DFT results

C-substituted perovskite BaTiO3 (1 C on Ti sites per 8 formula units), space group R3m, zero stress, pseudocubic axes with a ≤ b ≤ c; DFT-LDA (remark: not checked against measurements; functionals give different forms of the perovskite cell; the cell is polar, so this may be a frozen ferroelectric's response; includes local shifts around the defects); ionic polarization P_ion (nominal charges): 35.2 μC/cm2